Simulation summary

With BLYP, we obtain for 2H-AlN a directional harmonic mean hole mass ⟨1/mh*⟩⁻¹ of 0.715 mₑ.
With DFT-PBE, we obtain for ordered Ge₀.₃₁₂₅Si₀.₆₈₇₅ [#6] (-0.5% biaxial strain in the (001) plane) a directional harmonic mean hole mass ⟨1/mh*⟩⁻¹ of 0.165 mₑ, a strain energy of 0.637 meV per atom and an avg. in-plane stress (+ = tension) of -0.978 GPa.
With r²SCAN+D3(BJ), we obtain for β-GaSe [P63/mmc] (at 0.5 GPa) a directional harmonic mean hole mass ⟨1/mh*⟩⁻¹ of 0.267 mₑ. In experiments on GaSe (hexagonal, P63/mmc) at ambient pressure, the hole mass is 0.2 m_e (along c).
With PBE+D3(BJ), we obtain for ordered Mg₀.₁₂₅Zn₀.₈₇₅O [#8] (+3% uniaxial strain along [100]) a directional harmonic mean hole mass ⟨1/mh*⟩⁻¹ of 0.585 mₑ, a strain energy of 4.078 meV per atom and a uniaxial stress (+ tensile, − compressive) of 3.813 GPa.
With DFT-r2SCAN, we obtain for Hf₂ZrGeO₈ [#3] (on the lattice of Hf2TiGeO8) (remark: doubtful) a directional harmonic mean hole mass ⟨1/mh*⟩⁻¹ of 3.253 mₑ.
Calculations on Cs₄CdPb₃Br₁₂ [#229] (+1.2% biaxial strain in the (001) plane) with DFT-PBEsol (remark: doubtful) yield a directional harmonic mean hole mass ⟨1/mh*⟩⁻¹ of 0.298 mₑ.
Calculations on beta-BiI [C2/m] with DFT (LDA) yield a directional harmonic mean hole mass ⟨1/mh*⟩⁻¹ of 0.537 mₑ.
With DFT-PBEsol, we obtain for Mg₆ZnO₇ [#12] (+1% biaxial strain in the (100) plane) a directional harmonic mean hole mass ⟨1/mh*⟩⁻¹ of 1.348 mₑ, a strain energy of 1.986 meV per atom and an avg. in-plane stress (+ = tension) of 3.656 GPa.
Calculations on cubic BaTiO₃ (+5.4% shear strain between [001] and [110]) with WC (remark: doubtful) yield a directional harmonic mean hole mass ⟨1/mh*⟩⁻¹ of 1.191 mₑ.
Calculations on Pt3ZnO6 [Cmmm] with AM05 (remark: doubtful: the gap is so narrow that the bands may be inverted) yield a directional harmonic mean hole mass ⟨1/mh*⟩⁻¹ of 0.892 mₑ.
With vdW-DF-C09, we obtain for Ba₃Ti₂SnO₉ [#25] (remark: doubtful) a directional harmonic mean hole mass ⟨1/mh*⟩⁻¹ of 1.211 mₑ.
With DFT-PBE, we obtain for CuP₂ [#14] (+2.25% shear strain between [010] and [001]) (remark: doubtful) a directional harmonic mean hole mass ⟨1/mh*⟩⁻¹ of 0.414 mₑ.